| Compound | Space group | Functional | r2SCAN-calculated ε_inf |
|---|---|---|---|
| monoclinic TaAgSiO₅ | Cc | r²SCAN | 4.07 |
| weberite-type TaLa₃O₇ | Cmcm | r²SCAN | 4.48 |